P63/mmc Hf(0001) on Fm-3m Na2S(111) by r2SCAN+rVV10 => smallest cross-interface atomic separation 2.65 Å, interfacial dipole energy 3.43 eV
Fm-3m NiSi2(111) on I-42d SiO2(101) by r2SCAN+rVV10 => smallest cross-interface atomic separation 1.63 Å, interfacial dipole energy -0.886 eV
Pm-3m LaCd(100) on Fm-3m SrO(100) by r2SCAN+rVV10 => smallest cross-interface atomic separation 2.13 Å, interfacial dipole energy 2.16 eV
Pm-3m HfIr3(111) on 4H SiC(11-20) by r2SCAN+rVV10 => smallest cross-interface atomic separation 2.23 Å, interfacial dipole energy 0.209 eV
RuAl(111) (Pm-3m) on Cu2HgSiS4(010) (Pmn21) by r2SCAN+rVV10 => smallest cross-interface atomic separation 2.22 Å, interfacial dipole energy -0.0325 eV
P4132 Ta3Al2C(100) on Fm-3m SrO(100) by r2SCAN+rVV10 => smallest cross-interface atomic separation 1.79 Å, interfacial dipole energy 3.58 eV
Fm-3m Au(110) on F-43m CdS(110) by r2SCAN+rVV10 => smallest cross-interface atomic separation 2.39 Å, interfacial dipole energy -0.154 eV
Mo3B2(201) (P4/mbm) on C(110) (Fd-3m) by r2SCAN+rVV10 => smallest cross-interface atomic separation 1.63 Å
Ru4Si3(001) (Pnma) on AlN(11-20) (P63mc), coincidence cell 2 by r2SCAN+rVV10 => smallest cross-interface atomic separation 1.80 Å, interfacial dipole energy 0.437 eV
RuAl(110) (Pm-3m) on NaCl(100) (Fm-3m), coincidence cell 2 by r2SCAN+rVV10 => smallest cross-interface atomic separation 2.78 Å, interfacial dipole energy 1.53 eV
TaO2(100) (P42/mnm) on IrF3(0001) (R-3c) by r2SCAN+rVV10 => smallest cross-interface atomic separation 2.02 Å, interfacial dipole energy -1.81 eV
NiGe(011) (Pnma) on CdS(10-10) (P63mc) by r2SCAN+rVV10 => smallest cross-interface atomic separation 2.33 Å, interfacial dipole energy -0.204 eV
Ca4Al6O13(100) (I-43m) on SiC(100) (F-43m) by r2SCAN+rVV10 => smallest cross-interface atomic separation 1.61 Å
TbAs(100) (Fm-3m) on NaCl(100) (Fm-3m) by r2SCAN+rVV10 => smallest cross-interface atomic separation 3.22 Å, interfacial dipole energy 0.323 eV
Cr3C(011) (Pnma) on LaAlO3(11-20) (R-3c) by r2SCAN+rVV10 => smallest cross-interface atomic separation 2.02 Å, interfacial dipole energy 1.10 eV
P63/mmc Ru(10-10) on Pmc21 AlGaN2(010) [wurtzite (10-10)], fit 2 by r2SCAN+rVV10 => smallest cross-interface atomic separation 2.00 Å, interfacial dipole energy 0.181 eV
Ag(100) (Fm-3m) on TaON(11-1) (P21/c) by r2SCAN+rVV10 => smallest cross-interface atomic separation 2.23 Å, interfacial dipole energy -0.112 eV
Ni3Se2(10-11) (R32) on InN(11-20) (P63mc) by r2SCAN+rVV10 => smallest cross-interface atomic separation 1.96 Å, interfacial dipole energy 0.0963 eV
Ni3Si(100) (Pm-3m) on MgS(100) (Fm-3m) by r2SCAN+rVV10 => smallest cross-interface atomic separation 2.26 Å, interfacial dipole energy 2.07 eV
In(001) (I4/mmm) on AlInN2(010) (Pmc21) [wurtzite (10-10)] by r2SCAN+rVV10 => smallest cross-interface atomic separation 2.21 Å, interfacial dipole energy -0.150 eV
YB6(111) (Pm-3m) on GaN(11-20) (P63mc) by r2SCAN+rVV10 => smallest cross-interface atomic separation 1.52 Å, interfacial dipole energy -0.687 eV
YOF(0001) (R-3m) on Si(111) (Fd-3m) by r2SCAN+rVV10 => smallest cross-interface atomic separation 3.34 Å
TaS2(0001) (P63/mmc) on BaO(100) (Fm-3m) by r2SCAN+rVV10 => smallest cross-interface atomic separation 3.33 Å, interfacial dipole energy 2.66 eV
C(111) (Fd-3m) on TiO2(110) (P42/mnm) by r2SCAN+rVV10 => smallest cross-interface atomic separation 1.39 Å
Pt3Ge(101) (I4/mcm) on BeO(0001)A (P63mc) by r2SCAN+rVV10 => smallest cross-interface atomic separation 2.26 Å, interfacial dipole energy 1.42 eV
RuO2(100) (P42/mnm) on AlGaN2(100) (Pmc21) [wurtzite (11-20)] by r2SCAN+rVV10 => smallest cross-interface atomic separation 1.48 Å, interfacial dipole energy 0.758 eV
Ti2AlN(0001) (P63/mmc) on AlSb(111)B (F-43m), coincidence cell 2 by r2SCAN+rVV10 => smallest cross-interface atomic separation 2.67 Å, interfacial dipole energy -0.309 eV
NbN(100) (Fm-3m) on KCl(100) (Fm-3m) by r2SCAN+rVV10 => smallest cross-interface atomic separation 3.03 Å, interfacial dipole energy 1.53 eV
Fm-3m ZrB12(100) on Pmc21 InGaN2(010) [wurtzite (10-10)] by r2SCAN+rVV10 => smallest cross-interface atomic separation 1.48 Å, interfacial dipole energy 0.835 eV
Fm-3m Al(110) on R-3m NaHF2(01-12) by r2SCAN+rVV10 => smallest cross-interface atomic separation 1.93 Å, interfacial dipole energy 1.56 eV
LaCu2(10-11) (P6/mmm) on NaCl(100) (Fm-3m) by r2SCAN+rVV10 => smallest cross-interface atomic separation 2.94 Å, interfacial dipole energy 0.754 eV
ScPd3(100) (Pm-3m) on CaS(100) (Fm-3m), coincidence cell 2 by r2SCAN+rVV10 => smallest cross-interface atomic separation 2.42 Å, interfacial dipole energy 1.54 eV